Calculated properties

## AgAuPdSn intermetallic (space group F-43m), (110) slab, 18.4 Å film
r2SCAN meta-GGA results
E_vac − E_F: 4.53 eV

## barium silicide (BaSi2) (space group P6/mmm), Pd_Si defect, 1 in 24
GGA-PBEsol results
remark: doubtful
substitution energy E_sub: -1.72 eV

## Cd2HgTe3 (space group P-4m2), neutral Te-on-Hg antisite, 24-atom cell, from the pure elements
r2SCAN meta-GGA results
energy of formation: 1.56 eV

## Al5P2AsSb2 (space group R3m)
HSE06 hybrid DFT results
calculated minimum direct band gap: 1.167 eV

## MgZn3Sn2SO7 (space group Cm), close pair
PET-MAD-S 1.6 (machine-learned potential) results
remark: doubtful: the cells may differ in a second way, such as a distortion that only some of them made, so their differences needn't come from the stated change
pair binding energy (negative = bound): -0.168 eV

## CaCuSb (space group P63/mmc), neutral Ca vacancy, 24-atom cell, from the pure elements
r2SCAN meta-GGA results
energy of formation: 3.42 eV

## WPd12 intermetallic (space group Im-3), Au_Pd defect, 1 in 24
GGA-PBEsol results
average DOS within approximately ±0.4 eV of the Fermi level: 1.045 states/eV per atom

## Co2FeSi (space group Fm-3m), Bi substituting for Fe, 12.5% Bi
PBEsol+DMFT results
largest screened d-shell local moment in the paramagnetic phase: 2.495 μB
maximum instantaneous local moment of a d shell: 2.703 μB

## Mg2CdZnO4 (space group P3m1), (11-20) surface, 5.0 Å film
r2SCAN meta-GGA results
ionisation energy: 5.70 eV

## PdPt5Cu4 intermetallic (space group P2/m)
GGA-PBEsol results
average distance between Pt and its 12 nearest neighbours: 2.719 Å
average distance between Pd and its 12 nearest neighbours: 2.758 Å

## anti-ReO3 Cu3N, Si_N defect, 11.1% Si
TM results
remark: doubtful: the moment doesn't fit the electron count, so bands are partly filled on this k-mesh
total spin moment m_s of the cell: 0.574 μB
max. atomic spin moment m_s: 0.070 μB

## cobalt germanide (Co2Ge) (space group Pnma)
GGA-PBEsol results
average volume per atom: 11.1 Å³/atom

## In3Ga3As2Sb4 (space group C222)
HSE06 hybrid DFT results
average volume per atom: 23.7 Å³/atom

## Mg2Pt3Al intermetallic (space group Cmmm), Cd_Mg defect (site 3 of 3), 1 in 12
BEEF-vdW results
substitution energy E_sub: 0.97 eV

## Nb3Mo4 (space group R3m), neutral Mo vacancy (next to 7 Mo and 7 Nb), 28-atom cell
MS-B86bl results
average DOS within approximately ±0.4 eV of the Fermi level: 0.776 states/eV per atom

## Sr2Ag3InBi4 intermetallic (space group C222), Pd_Ag defect (4-fold site), 1 in 9
vdW-DF-cx results
remark: doubtful: it includes the strain energy of another functional's geometry
substitution energy E_sub: -0.38 eV

## indium gallium phosphide (In3Ga5P8) (space group Amm2)
DFT-LDA results
calculated largest spacing between adjacent energy levels near the Fermi level: 0.922 eV
calculated energy of the lowest unoccupied state relative to the highest occupied state: 0.922 eV

## magnesium niobium oxide (MgNb3O8) (space group Cm), Cl_O defect (site 2 of 8), 12.5% Cl
r2SCAN meta-GGA results
lattice constant a: 13.94 Å
unit-cell parameter b: 3.852 Å
c-axis length: 6.649 Å
doped-site bond distance d_avg, averaged over the 3 nearest neighbours: 2.478 Å
relative change in volume per atom: 6.415 %

## Mo2Pd3 (space group I4/mmm), (110) surface, 3.8 Å film
GGA-PBEsol results
calculated band-gap energy: 0.00 eV

## potassium barium uranium oxide (K4BaU3O12) (space group Im-3m), Nb_U defect, 1 in 6
GGA-PBEsol results
lattice constant a: 8.727 Å
doped-site bond distance d_avg, averaged over the 2 nearest neighbours: 1.905 Å
relative change in volume per atom: -1.960 %

## Sr4Au5Ge3 (space group Cm), neutral Au vacancy (site 1 of 5), 36-atom cell, from the pure elements
r2SCAN meta-GGA results
energy of formation: 1.16 eV

## L12 Pt3Ag (space group Pm-3m), Mg substituting for Pt, 1 in 24
r²SCAN+D3(BJ)+SOC results
average DOS within approximately ±0.4 eV of the Fermi level: 0.826 states/eV per atom

## 3C-SiC (space group F-43m), Re substituting for Si, 1 in 27
DFT-LDA results
remark: doubtful: the moment doesn't fit the electron count, so bands are partly filled on this k-mesh
total spin moment m_s of the cell: 1.447 μB
max. atomic spin moment m_s: 0.880 μB

## sodium praseodymium sulfide (NaPrS2) (space group R-3m), (11-20) slab, 4.1 Å film
MACE-MPA-0 (machine-learned potential) results
specific surface energy: 0.63 J m-2